1. tetragonal Hf$_{3}$Ge$_{2}$ (P4/mbm), dilute-limit Si incorporation: DFT (r2SCAN) solution energy of Si on the Ge site -1.32 eV, heat of solution of silicon on the germanium sublattice at the solubility limit 0.02 eV, change in supercell volume on replacing one germanium atom with silicon -2.0 Å³, binding energy between a vacancy and substitutional silicon on the germanium site -0.18 eV